DFT results

Compound & Case & Method & Remark & log₁₀ of the reaction probability per gas-surface collision at 300 °C, without blocking by the layer \\
\hline
reaction Ru(EtCp)(dmpd)* → Ru(EtCp)* + dmpd* on Ru(0001) precovered with 0.6 dmpd per nm² & 1.59 nm² cell, dmpd: 2,4-dimethylpentadienyl & harmonic transition-state theory on r²SCAN+rVV10//rev-vdW-DF2 & the same calculation in rev-vdW-DF2 missed its lab check on clean surfaces' barriers; the path may rise further; any barrier to entering the layer is left out; only an estimate, as no saddle converged; may be too fast, as any rise to the separated fragments isn't counted; further bonds break past the saddle & 0.0 \\